Calculated properties

formula	symmetry	case	theory	remark	result
antipolar Pbca phase of Hf0.75Zr0.25O2 with Mg substituted on 3.12% of the cation sites and 1.56% of the O sites vacant for charge compensation	-	stress-free, one quasi-random Hf23Zr8MgO63 cell	r2SCAN+rVV10	-	effective coordination number around O 3.4; mean bond distance of O to its bonded neighbours 2.132 Å
the reaction RhCp(CO)2* → RhCp(CO)* + CO* on Rh(211) precovered with 7.9 O per nm²	-	1.78 nm² cell	harmonic transition-state theory on rev-vdW-DF2	this method missed its lab check on clean surfaces' barriers; the layer rearranges into a higher form than its reference, and a lower one may exist; an adsorbate's ring lies on the surface, and has nearly left its metal; the barrier may be too high, as the path starts above the reactants' lowest state; may be too fast, as any rise to the separated fragments isn't counted	log10(k_f/s⁻¹) at 200 °C 7.5; log10(k_f/s⁻¹) at 300 °C 8.4; log10(k_f/s⁻¹) at 400 °C 9.1
uncovered (0001) face of ruthenium	-	band of the rock of CH3 bonded to Si (mixed with the rock of CH3 bonded to Ru and Si; one mode per cell) at the reacting site after the step SiHMe3 → SiMe3* + H*, 1.0 nm² cell	r2SCAN+rVV10	such values missed their lab check in r2SCAN+rVV10; the product may have lower forms	ω_harm 822 cm^-1; harmonic wavenumber ν̃ of the deuterated analogue (D instead of H) 659 cm^-1
O dangling bond (backed by three Hf) near the interface of amorphous HfO2 on monolayer WS2	-	1.8 Å into the amorphous HfO2 from interface 1, total charge 0, reaction: O-H → bare O + H on a nearby anion	HISS	one path at one site in one model; not checked against measurements	E_TS − E_IS 0.72 eV; E_a,rev 1.21 eV; reaction energy ΔE_r (E_FS − E_IS) -0.49 eV
lanthanum interstitial in amorphous WSi2	-	relaxed from the largest voids, mean over sites	RPBE on r2SCAN geometries	the same calculation in r2SCAN missed its lab check; a learned potential made the glass; other atoms move most in some hops; single hops understate the barrier to diffusion	lowest hopping barrier (single jump) 1.72 eV; transition-state solution energy for the easiest hop, relative to bulk lanthanum 1.25 eV
uncovered (111) face of palladium	-	C atom (in CO; bonded to O, and to 3 Pd of the surface) of reacted Mo(CO)6 (split into C5MoO5 (on Pd) and CO (on Pd)), coverage 0.95 per nm²	r2SCAN+rVV10	other products may be lower	length of the C–O bond 1.17 Å; distance from C to the nearest surface Pd atom 2.01 Å; distance from C to the farthest surface Pd atom bonded to it 2.19 Å; height z (z = 0 at the top heavy atom of the adsorbate-free surface) 1.4 Å
amorphous In-Ga-Zn oxide (In:Ga:Zn = 2:1:2)	-	O atom (bonded to 1 In, 1 Ga and 1 Zn; 2.90 Å from the defect) at an O vacancy holding two H (charge 0; as two H on metals; the missing O was bonded to 1 In, 1 Ga and 1 Zn; nearest metals Ga at 1.7 Å, Zn at 2.1 Å, In at 2.2 Å, Zn at 3.4 Å and Ga at 3.5 Å)	HSE06 on r2SCAN geometries	such values missed their lab check; a learned potential made the glass	¹⁷O quadrupole coupling constant (C_Q) 4.73 MHz
HfO2(001) (monoclinic, clean surface)	-	surface O atom (bonded to 2 Hf; accepting an H bond from O; level with the adsorbate-free surface's top heavy atom) beside intact adsorbed H2O2, coverage 0.95 per nm²	r2SCAN+rVV10	the surface is metastable, as it has a lower form; at best metastable, as a reacted form is lower; a bond of the surface opens	shortest O–Hf bond 1.98 Å; d_max(O–Hf) 2.07 Å; H···A hydrogen-bond length (accepted from O) 1.47 Å
HfO2/Si(001) stack	-	O atom (bonded to 1 Si at 1.64 Å and 1 Sb at 2.02 Å with an angle of 144°; bonded to the added Sb; 0.3 Å into the amorphous HfO2 from the interface) at a Si dangling bond (backed by two Si and one O) with Sb in place of the Si (charge 0; 0.1 Å into the Si from the interface) in a stack	r2SCAN ΔSCF on HSE06 geometries	atoms' shifts narrowly missed their lab check; one small model of the interface	O 1s binding energy shift relative to the average inside the defect-free amorphous HfO2 0.26 eV
Ir(acac)(CO)2 adsorbed on Ir(111) precovered with 5.0 C2H5 per nm²	-	1.61 nm² cell, acac: acetylacetonate	rev-vdW-DF2	-	nearest-neighbour distance from adsorbate Ir to surface Ir 2.68 Å; shortest C–Ir bond length between adsorbate and surface 1.94 Å; longest C-C bond length in the adsorbate 1.50 Å; length of the Ir–O bond in the adsorbed state 2.06 Å; r_max(C–O), adsorbate-internal bonds 1.29 Å; length of the Ir–C bond in the adsorbed state 2.05 Å
zinc-blende CdTe	F-43m	Ag on Cd's site next to P on Te's site, charge +2, atom: P with 1 Ag at 2.33 Å and 2 Te at 2.58 Å, part of the defect	PBEsol ΔSCF on r2SCAN geometries	such values missed their lab check, which had only other elements	P 2p BE shift referenced to the phosphorus-on-tellurium defect with charge -1 1.97 eV
an Al dangling bond (backed by three N) with Ge in place of the Al near the interface of Si3N4 on the polar faces of Al0.25Ga0.75N	-	0.7 Å into the Al0.25Ga0.75N from interface 1, the metal face, (0001), of Al0.25Ga0.75N against Si3N4	HSE06	one site in one model; this method missed its lab check	isotropic 73Ge hyperfine parameter at the most spin-polarized atom in charge state +1 -355.0 MHz
product complex of the gas-phase ligand exchange Rh(acac)(cod) + AlCl3 → Rh(cod)Cl + Al(acac)Cl2	-	singlet; acac: acetylacetonate, cod: 1,5-cyclooctadiene	ωB97M-V//ωB97X-D3(BJ)	not checked against measurements	H − H(separated reactants) at 298 K -199.0 kJ/mol
gallium nitride (GaN)	-	defect pair of a S substitutional on N and a Ca substitutional on Ga, in its lowest form at each charge	r²SCAN	not checked against measurements	relaxation volume for q = +1, E_F at the VBM 22.6 Å3; V_rel (q = +1, E_F = CBM) 28.3 Å3; biaxial strain coefficient of the formation energy ((001) plane, tensile strain positive) in charge state +1, Fermi energy at the valence-band maximum -532 meV/%; lowest slope of formation energy vs. tensile strain among defect orientations, uniaxial stress along [100], charge +1, Fermi level at the valence band maximum -184 meV/%; max ∂E_form/∂ε for [100] uniaxial stress, tension positive, maximum taken over orientations, charge state q = +1, ε_F = VBM -178 meV/%
C interstitial near the interface of SiO2 on the (0001) and (000-1) faces of 4H-SiC, model 3	-	1.5 Å into the 4H-SiC from interface 1, the Si face, (0001), of 4H-SiC against SiO2, bonded to 2 C + 1 Si at charge +2, bonded to 1 C + 3 Si at charge -2	HSE06	one site in one model; the defect moves or rebonds away from this site; its depth differs with its charge; this method missed its lab check	isotropic C-13 hyperfine parameter of the atom with the largest spin population, charge +1 242.6 MHz
near-interface V_Ga at Al2SiO5/GaN(0001)	-	3.5 Å into the GaN from interface 1, the Ga face, (0001), of GaN against Al2SiO5, at a site bonded to 4 N	HSE06	one site in one model	net spin magnetic moment in charge state +1 0.00 μB; closest N–N distance across the vacancy at charge +1 1.23 Å